DFT results

Formula; Symmetry; System; Method; Result
monoclinic Ca₃SrGe₂S₈; C2; -; r²SCAN0; calculated band gap 4.17 eV
cubic MoNb₂Hf; F4̄3m; Sc_Hf defect, sublattice concentration 1/8; r²SCAN; density of states within about 0.4 eV of the Fermi level 1.361 states/eV per atom